Simulation summary

[HSE06-D3(BJ)//r2SCAN+rVV10] (111)-oriented germanium in which every top surface atom carries one H atom, etch step (*Ge)GeCl3 → *GeCl + GeCl2(g) (GeCl2 leaving; once the site has reacted with 2 HCl), periodic slab with a lateral area of 1.25 nm² (remark: r2SCAN+rVV10 missed its lab check on barriers): E_a = 1.02 eV, ΔE_overall (maximum of later-state minus earlier-state energy, incl. desorption) = 1.09 eV
[rev-vdW-DF2//r2SCAN+rVV10] fluorinated monoclinic ZrO2(-111), with 18.0 F per nm², reaction Zr* + 4 F* + HCOOH(g) → Zr vacancy + ZrF3(HCOO)(g) + HF(g) at a top Zr atom (originally bonded to 6 F; already out on the surface, 6.4 Å from its lattice site), in a rebuilt form of the surface, 1.33 nm² cell (remark: r2SCAN+rVV10 missed its lab check on which materials etch; the surface has many rebuilt forms, and lower ones may exist; the surface is metastable, as it has a lower form): overall reaction energy per atom removed = 2.30 eV
[DD-PBE0 on HSE06 geometries] h-boron nitride, vacancy-silicon pair (V_B–Si_B), at the measured lattice, charge -1, spin 1/2, about C1 symmetry, nucleus: N with 2 B at 1.42 to 1.58 Å and 1 Si at 1.64 Å, part of the defect, 2.81 Å from the atom with the most spin: ¹⁴N isotropic hyperfine coupling constant = -0.59 MHz, dipolar hyperfine coupling T of ¹⁴N (A∥ = A_iso + 2T) = 0.49 MHz, ¹⁴N nuclear quadrupole coupling constant = -2.49 MHz, atomic spin population (Voronoi partitioning) = 0.004 electrons
[r2SCAN+rVV10] bare bixbyite In2O3(111), surface O atom (bonded to 3 In, and to Hf of the adsorbate; 0.2 Å above the adsorbate-free surface's top heavy atom) beside intact adsorbed HfCl4, coverage 0.56 per nm² (remark: partly dissociated, with a bond stretched by over 18%; at best metastable, as a reacted form is lower): minimum O–In bond length = 2.31 Å, max. O-In bond distance = 2.36 Å, d(O–Hf_ads) = 1.96 Å
[HSE06 ΔSCF on r2SCAN+rVV10 geometries] β-Si3N4(0001) with 6.0 F and 6.0 NH per nm², Cl atom (bonded to Hf; one of 4 alike) of intact adsorbed HfCl4, coverage 0.67 per nm² (remark: its lab check passed, but had no case like this): Cl 2p3/2 binding energy (referenced to the vacuum level of the adsorbate-free surface, calibrated to one measured line) = 204.71 eV
[r2SCAN+rVV10 on rescaled r2SCAN geometries] diniobium nitride (Nb2N) [P-31m], chlorine in an interstitial position, Cl at its most stable position, relative to Cl2 gas (remark: not checked against measurements; the lowest interstitial has a host atom off its site, which may take a high barrier to reach; in the undisturbed crystal it would dissolve less, bind to vacancies more strongly and perhaps move faster): energy of solution ΔE_sol (ZPE not included) = 3.50 eV, zero-point-corrected dissolution energy (zero-point term from r²SCAN) = 3.54 eV
[r2SCAN+rVV10 with HSE06 band edges] BiSbTe3 [P2/m], iodine substituting for tellurium, ordered alloy, 2n site, 1 Sb + 2 Bi nearest neighbours at a mean 3.04 Å, under the growth conditions most favourable to the defect, Δμ_I = -1.06 eV, Δμ_Te = -0.22 eV (remark: an unsure finite-size correction; not checked against measurements): energy of formation for net charge +1 with the electron chemical potential at the VBM = 0.49 eV, midgap formation energy = 0.79 eV
[r2SCAN ΔSCF on r2SCAN+rVV10 geometries] Si(100)-(2×1), with one NH2 and one H on each dimer, and every NH2 on the same side of the row, O atom (in C5H2F6O2; bonded to C, and to Si of the surface; accepting an H bond from O) of reacted hexafluoroacetylacetone (enol) (inserted into a surface Si-Si bond), coverage 0.85 per nm² (remark: not checked against measurements; other products may be lower): O 1s binding energy shift with respect to O bonded to C in Hhfac vapor = -2.50 eV, initial-state part of the O 1s shift (relative to O bonded to C in gaseous Hhfac) = -0.73 eV, final-state (screening) contribution to the O 1s core-level binding-energy shift relative to O bonded to C in gaseous Hhfac = -1.77 eV
[HSE06 hybrid DFT] monoclinic gallia, titanium-fluorine pair (Ti_Ga–F_O), charge +1, spin 1/2, on the O site with 3 Ga at a mean 1.91 Å and the Ga site with 6 O at a mean 2.00 Å, about C1 symmetry, nucleus: F with 1 Ga at 1.93 Å and 1 Ti at 2.14 Å, part of the defect, 2.14 Å from the atom with the most spin: atomic spin population (Voronoi partitioning) = 0.019 electrons, atomic p spin population ρ_p (PAW sphere) = 0.001 electrons
[r2SCAN molecular dynamics] bare Mo(110) surface, one impact of a neutral 35 eV Ar atom, normal incidence, aimed 0.1 Å from the center of the widest gap in the top layer, impact parameters 1.56 and 1.72 Å to two top-layer Mo atoms, slab temperature 0 K, depth measured from the topmost host atom (negative above it) (remark: one trajectory, not a mean): depth of the projectile at t = 34.9 fs = -0.07 Å, depth of the projectile at t = 47.7 fs = 0.62 Å, depth of the projectile at t = 71 fs = 0.16 Å, depth of the projectile at t = 103.4 fs = -1.14 Å, depth of the projectile at t = 132.3 fs = -2.44 Å, depth of the projectile at t = 160.6 fs = -3.74 Å
[HSE06 on r2SCAN geometries] amorphous indium gallium oxide with an atomic In:Ga ratio of 1:2, Ga atom (bonded to 5 O at 1.89 to 1.99 Å), pristine, quenched model 6 (remark: such values missed their lab check; a learned potential made the glass; the sign means little, as η is near 1): ⁷¹Ga quadrupole coupling C_Q (eQV_zz/h) = -11.7 MHz
[HSE06 on r2SCAN geometries] amorphous 1:2:1 indium-gallium-zinc oxide, 18 In atoms, pristine, quenched model 8 (remark: such values missed their lab check, which had only other elements; a learned potential made the glass): mean abs(C_Q) of In-115 over all sites = 229 MHz, mean indium-115 quadrupolar coupling magnitude C_Q for the 7 atoms with 5 oxygen nearest neighbours = 275 MHz, mean indium-115 quadrupolar coupling magnitude C_Q for the 11 atoms with 6 oxygen nearest neighbours = 199 MHz
[TASK] substitutional N on the O site near the interface of Al2O3 on GaN(0001), GaN(0001)/a-Al2O3, Ga face, interface 1, 2.7 Å into a-Al2O3, site coordinated by 3 Al (remark: one site in one model; shallow levels aren't counted): stable defect charge at E_F − E_V = 0, with E_V that of GaN = 0.00 e, stable defect charge state at E_F = E_C of GaN = -1 e
[HSE06 (partly with r2SCAN force constants) + T-matrix] α-Al2O3 [R-3c], interstitial Co, charge +1, 2 unpaired electrons (remark: not checked against measurements; the defect's scattering is probably a little low; a charged defect's resonance can depend on the cell's size; leaves out scattering by the defect's spin or reorientation): lowest frequency of resonant phonon scattering, identified from phase shifts, sharp or broad = 5.4 THz
[RPBE] isolated Mg adatom at the A step of stepped Co(0001) (square microfacet) (remark: the program warned about an electronic state): E(step foot) − E(terrace) = -0.428 eV
[PBEsol on HSE06 geometries] zinc-blende gallium(III) phosphide, vacancy-sulfur pair (V_Ga–S_P), spin-1/2 center with charge -1, near-Cs symmetry: net unpaired spin on all gallium atoms combined = 0.13 electrons, net unpaired spin on all phosphorus atoms combined = 0.86 electrons, net unpaired spin on all sulfur atoms combined = 0.01 electrons
[r2SCAN meta-GGA] amorphous 3:2:1 indium-gallium-zinc oxide, Ga atom (with a share of the trapped electrons; neighbours O at 1.94, 2.00, 2.05 and 2.10 Å; nearest metal In at 2.64 Å; 1.66 Å from the defect) at an O vacancy with one H 2.9 Å away (charge -1; as H on metal; the missing O was bonded to 1 In, 1 Ga and 2 Zn; the metals nearest to the vacant site are Ga at 1.7 Å, In at 1.9 Å, Zn at 2.2 Å, Zn at 2.3 Å and In at 3.6 Å) (remark: a learned potential made the glass; it may ionize in a larger cell; metals trap two of the electrons, and in HSE06 such forms are almost never as stable as charge +1): s-electron gain inside the atomic sphere vs. the same atom with no defect = 0.10
[HISS + transition-state theory with a kT/h prefactor] a C dangling bond (backed by three Si) near the interface of SiO2 on the polar faces of 4H-SiC (model 3), 0.7 Å into the 4H-SiC from interface 2, the C face, (000-1), of 4H-SiC against SiO2, total charge +1, reaction: C-H → bare C + H in a nearby bond (remark: one path at one site in one model; the bonds that change differ from those named; the same calculation in HSE06 missed its lab check): log10 of the zero-point-energy-corrected forward reaction frequency in Hz (s⁻¹) at 125 °C = -24.8, log10 of the zero-point-energy-corrected forward reaction frequency in Hz (s⁻¹) at 400 °C = -9.2
[r2SCAN on HSE06 geometries] rutile germanium oxide, chromium substituting for germanium, charge 0, spin 1, about D2h symmetry, nucleus: O with 3 Ge at 1.87 to 1.91 Å, 3.45 Å from the atom with the most spin, mean of 4 alike: ¹⁷O nuclear quadrupole coupling e²Qq/h = 7.78 MHz, atomic spin population (Voronoi partitioning) = 0.003 electrons
[optB88-vdW on rev-vdW-DF2 geometries] bare Pd(111), ordered monolayer of the amine C18H39N (R-NH2 → RNH2*, R = octadecyl), 5.09 molecules per nm², 1 per cell (remark: not checked against measurements; r2SCAN+rVV10's magnetism here may be an artefact; noisy by about 0.05 eV): Φ_bare = 5.60 eV
[ωB97M-V//ωB97X-D3(BJ)] gaseous WBr6, name: tungsten hexabromide (remark: not checked against measurements; unsure, as CCSD(T) disagrees): vertical EA = 4.40 eV, vertical detachment energy (VDE) of the anion = 4.63 eV
[DFT (PBEsol)] wurtzite-type AlN with iron substituted on 8.33% of the cation sites, fully relaxed, single Al44Fe4N48 SQS (remark: the same calculation in r2SCAN+rVV10 missed its lab check; the gap is narrow, which makes responses unsure): ε_∞,⊥ = 5.06, ε_∞ parallel to c = 5.35
[r2SCAN meta-GGA] cubic SrTiO3 (Pm-3m) with a 3.7% Sb fraction on the Ti sublattice (6.2×10²⁰ cm⁻³), neutral dopants in a periodic supercell, undoped r2SCAN lattice parameters, without SOC (remark: the same calculation in HSE06 missed its lab check; forms that distort the whole host were lower): calculated change in E_g with doping (host-like valence edge to host-like conduction edge) = 0.109 eV
[harmonic transition-state theory on RPBE//rev-vdW-DF2] Rh(acac)(CO)2(ads) → Rh(CO)2(ads) + acac(ads) on Rh(211) at a precoverage of 7.9 O nm⁻², 1.78 nm² cell, acac: acetylacetonate (remark: the surface itself rearranges; DFT didn't follow the whole path; may be too fast, as any rise to the separated fragments isn't counted; the reactant is unbound in this method, so this means little): log10(k_1/s⁻¹), forward step, T = 200 °C = -1.0, log10(k_1/s⁻¹), forward step, T = 300 °C = 1.3, log10(k_1/s⁻¹), forward step, T = 400 °C = 3.0